At the PET-OMat-S (machine-learned potential) level, hexagonal In2PdLu6 (space group #189) shows a modulus of rigidity (Hill average) of 24.94 GPa, a Young's modulus E in the Hill approximation of 65.09 GPa, an elastic constant C11 of 89.28 GPa, an elastic constant C12 of 46.22 GPa, an elastic constant C13 of 40.31 GPa and an elastic constant C33 of 72.25 GPa. According to BEEF-vdW, rhombohedral MnCa2Cl6 (space group #148) has a modulus of rigidity (Hill average) of 8.42 GPa, a Young's modulus E in the Hill approximation of 21.62 GPa, an elastic constant C11 of 48.60 GPa, an elastic constant C12 of 14.04 GPa, an elastic constant C13 of 7.04 GPa and an elastic constant C33 of 17.64 GPa. According to MACE-MPA-0 (machine-learned potential), TiW2CuCo8 (space group P3m1) has a modulus of rigidity (Hill average) of 77.55 GPa, a Young's modulus E in the Hill approximation of 206.4 GPa, an elastic constant C11 of 331.0 GPa, an elastic constant C12 of 146.6 GPa, an elastic constant C13 of 138.3 GPa and an elastic constant C33 of 320.7 GPa. According to PET-OMat-S (machine-learned potential), Ca2CoPt3 (space group C2/m) has a modulus of rigidity (Hill average) of 55.40 GPa, a Young's modulus E in the Hill approximation of 143.0 GPa, an isotropic Poisson ratio (VRH) of 0.291, a longitudinal wave velocity of the polycrystalline aggregate of 4.104 km s⁻¹, a transverse sound velocity v_t of the polycrystalline aggregate of 2.229 km s⁻¹ and a Debye temperature Θ_D from the average sound velocity of 282.6 K. At the MACE-MPA-0 (machine-learned potential) level, tetragonal AuCuSr4As2 (space group #123) shows a modulus of rigidity (Hill average) of 18.69 GPa, a Young's modulus E in the Hill approximation of 47.37 GPa, an elastic constant C11 of 57.50 GPa, an elastic constant C12 of 28.97 GPa, an elastic constant C13 of 15.46 GPa and an elastic constant C33 of 70.52 GPa. According to PET-OMat-S (machine-learned potential), tetragonal Zn4AuAgCu6 (space group #139) has a modulus of rigidity (Hill average) of 27.92 GPa, a Young's modulus E in the Hill approximation of 77.65 GPa, an elastic constant C11 of 191.2 GPa, an elastic constant C12 of 49.05 GPa, an elastic constant C13 of 114.4 GPa and an elastic constant C33 of 125.7 GPa. According to PET-MAD-S 1.6 (machine-learned potential), cubic TlLiGeF6 (space group #216) has a modulus of rigidity (Hill average) of 6.32 GPa, a Young's modulus E in the Hill approximation of 17.92 GPa, an elastic constant C11 of 36.01 GPa, an elastic constant C12 of 35.62 GPa, an elastic constant C44 of 20.15 GPa and an isotropic Poisson ratio (VRH) of 0.416. At the MACE-MPA-0 (machine-learned potential) level, tetragonal ordered Ge0.5Sn0.5Ti2C2 (space group #82) shows a modulus of rigidity (Hill average) of 11.20 GPa, a Young's modulus E in the Hill approximation of 32.48 GPa, an elastic constant C11 of 130.7 GPa, an elastic constant C12 of 90.37 GPa, an elastic constant C13 of 100.7 GPa and an elastic constant C33 of 131.2 GPa. At the PET-OMat-S (machine-learned potential) level, tetragonal NiPt2Co3Fe2 (space group #119) shows a modulus of rigidity (Hill average) of 85.81 GPa, a Young's modulus E in the Hill approximation of 216.7 GPa, an elastic constant C11 of 218.2 GPa, an elastic constant C12 of 124.6 GPa, an elastic constant C13 of 116.9 GPa and an elastic constant C33 of 215.9 GPa. According to PET-OMat-S (machine-learned potential), cubic InRu4Ti (space group #216) has a modulus of rigidity (Hill average) of 44.03 GPa, a Young's modulus E in the Hill approximation of 123.4 GPa, an elastic constant C11 of 240.9 GPa, an elastic constant C12 of 193.1 GPa, an elastic constant C44 of 66.16 GPa and an isotropic Poisson ratio (VRH) of 0.402. According to PET-MAD-S 1.6 (machine-learned potential), TaNbRu3 (space group Cmmm) has a modulus of rigidity (Hill average) of 82.13 GPa, a Young's modulus E in the Hill approximation of 216.9 GPa, an ω_max(Γ) of the simulation cell of 255.5 cm-1, a relative energy E_rel (reference: Cmcm ordering) of -0.230 meV per atom, an isotropic Poisson ratio (VRH) of 0.321 and a longitudinal wave velocity of the polycrystalline aggregate of 5.045 km s⁻¹. According to SevenNet-0 (machine-learned potential), rhombohedral ZnNiCl6 (space group #148) has a modulus of rigidity (Hill average) of 9.04 GPa, a Young's modulus E in the Hill approximation of 24.13 GPa, an elastic constant C11 of 35.35 GPa, an elastic constant C12 of 14.47 GPa, an elastic constant C13 of 19.51 GPa and an elastic constant C33 of 44.22 GPa. At the PET-OMat-S (machine-learned potential) level, orthorhombic Ni2Mg (space group #62) shows a modulus of rigidity (Hill average) of 52.68 GPa, a Young's modulus E in the Hill approximation of 137.8 GPa, an isotropic Poisson ratio (VRH) of 0.308, a longitudinal wave velocity of the polycrystalline aggregate of 5.531 km s⁻¹, a transverse sound velocity v_t of the polycrystalline aggregate of 2.916 km s⁻¹ and a Debye temperature Θ_D from the average sound velocity of 416.5 K. At the PET-OMAD-S+D3(BJ) (machine-learned potential) level, monoclinic TiSeS4 (space group #10) (remark: doubtful: it relaxed to a cell whose proportions differ from the given one's by over 8%) shows a modulus of rigidity (Hill average) of 32.94 GPa, a Young's modulus E in the Hill approximation of 81.51 GPa and an isotropic Poisson ratio (VRH) of 0.237. According to MACE-MPA-0 (machine-learned potential), Ti2CrIr2CuGa2 (space group Fmm2) has a modulus of rigidity (Hill average) of 69.49 GPa, a Young's modulus E in the Hill approximation of 185.6 GPa, an ω_max(Γ) of the simulation cell of 278.9 cm-1, a ΔE relative to the P-4m2 ordered structure (100% unlike pairs) of 43.79 meV per atom, an isotropic Poisson ratio (VRH) of 0.335 and a longitudinal wave velocity of the polycrystalline aggregate of 5.083 km s⁻¹. At the PET-MAD-S 1.6 (machine-learned potential) level, hexagonal Al3Rh (space group #194) shows a modulus of rigidity (Hill average) of 56.61 GPa, a Young's modulus E in the Hill approximation of 148.4 GPa, an elastic constant C11 of 221.1 GPa, an elastic constant C12 of 128.8 GPa, an elastic constant C13 of 51.97 GPa and an elastic constant C33 of 270.5 GPa. At the PET-OMat-S (machine-learned potential) level, orthorhombic PbCuPd2 (space group #59) shows a modulus of rigidity (Hill average) of 18.39 GPa, a Young's modulus E in the Hill approximation of 52.21 GPa, an ω_max(Γ) of the simulation cell of 164.9 cm-1, an isotropic Poisson ratio (VRH) of 0.420, a longitudinal wave velocity of the polycrystalline aggregate of 3.332 km s⁻¹ and a transverse sound velocity v_t of the polycrystalline aggregate of 1.239 km s⁻¹. At the MACE-MPA-0 (machine-learned potential) level, monoclinic NiPtRu4 (space group #8) (Cm atomic arrangement with 50% mixed pairs) shows a modulus of rigidity (Hill average) of 145.5 GPa, a Young's modulus E in the Hill approximation of 376.7 GPa, an ω_max(Γ) of the simulation cell of 219.6 cm-1, a relative energy E_rel (reference: Amm2 ordering) of -14.04 meV per atom, an isotropic Poisson ratio (VRH) of 0.295 and a longitudinal wave velocity of the polycrystalline aggregate of 6.122 km s⁻¹. At the EAM (force field) level, tetragonal Al5Co2Ta (space group #139) (remark: doubtful: it relaxed to a cell whose proportions differ from the given one's by over 8%) shows a modulus of rigidity (Hill average) of 29.59 GPa, a Young's modulus E in the Hill approximation of 82.16 GPa, an elastic constant C11 of 150.7 GPa, an elastic constant C12 of 129.0 GPa, an elastic constant C13 of 115.9 GPa and an elastic constant C33 of 118.2 GPa. At the PET-OMAD-S (machine-learned potential) level, orthorhombic Y4GeBiSe2 (space group #74) (Imma atomic arrangement with 62% mixed pairs) shows a modulus of rigidity (Hill average) of 38.53 GPa, a Young's modulus E in the Hill approximation of 97.48 GPa, an ω_max(Γ) of the simulation cell of 218.5 cm-1, a relative energy E_rel (reference: P2/m ordering) of 19.18 meV per atom, an isotropic Poisson ratio (VRH) of 0.265 and a longitudinal wave velocity of the polycrystalline aggregate of 4.316 km s⁻¹. At the SevenNet-l3i5+D3(BJ) (machine-learned potential) level, rhombohedral Mg2Cd5Se2Te5 (space group #160) shows a modulus of rigidity (Hill average) of 11.60 GPa, a Young's modulus E in the Hill approximation of 31.76 GPa, an elastic constant C11 of 60.46 GPa, an elastic constant C12 of 33.84 GPa, an elastic constant C13 of 28.13 GPa and an elastic constant C33 of 62.61 GPa. At the MACE-MPA-0 (machine-learned potential) level, Ag2B2S2TeSe (space group C2) (remark: doubtful: it relaxed to a cell whose proportions differ from the given one's by over 8%) shows a modulus of rigidity (Hill average) of 11.07 GPa, a Young's modulus E in the Hill approximation of 31.16 GPa, an isotropic Poisson ratio (VRH) of 0.408, a longitudinal wave velocity of the polycrystalline aggregate of 3.576 km s⁻¹, a transverse sound velocity v_t of the polycrystalline aggregate of 1.410 km s⁻¹ and a Debye temperature Θ_D from the average sound velocity of 178.5 K. According to PET-OMat-S+D3(BJ) (machine-learned potential), TeAsBr (space group P3m1) has a modulus of rigidity (Hill average) of 14.40 GPa, a Young's modulus E in the Hill approximation of 35.33 GPa, an E − E(C2/m) of -22.63 meV per atom and an isotropic Poisson ratio (VRH) of 0.227. According to rigid-ion Morse (force field), trigonal SnGe2O6 (space group #162) has a modulus of rigidity (Hill average) of 136.6 GPa, a Young's modulus E in the Hill approximation of 344.0 GPa, an elastic constant C11 of 454.5 GPa, an elastic constant C12 of 163.6 GPa, an elastic constant C13 of 142.8 GPa and an elastic constant C33 of 353.9 GPa.